volume diffusion of hydrogen in copper was studied in rev-vdW-DF2 (remark: the same calculation in r2SCAN missed its lab check), where its energy of substitutional H relative to the lowest-energy H configuration there equals 0.91 eV and its energy penalty for interstitial occupancy by H relative to its most stable state there equals 0.00 eV.